With ωB97M-V/SMD//B3LYP-D4, we obtain for the aqueous cleavage of the Si-N bond of SiF3-NHSiH3 (a cluster model of silicon nitride) by acid hydrolysis with H3O⁺ (3 further explicit waters, etchant at 1 mol/L, associative path) (remark: this method missed its lab check; no saddle was found, so a constrained structure stands in for it) a ΔG(separated reactants → Si-N cleavage TS3) at 25 °C of 32.3 kJ/mol.